DFT results

wurtzite aluminum nitride, oxygen–oxygen complex (O(N)–O(N)), charge -1, spin 1/2, about C1 symmetry, nucleus: Al with 3 N at 1.94 to 1.98 Å and 1 Al at 2.54 Å, 3.0 Å from the atom with the most spin by DD-PBE0 on HSE06 geometries (remark: this charge is never the stable one) => quadrupole coupling eQVzz/h of ²⁷Al -9.30 MHz, net spin on the atom (in its Voronoi cell) 0.162 electrons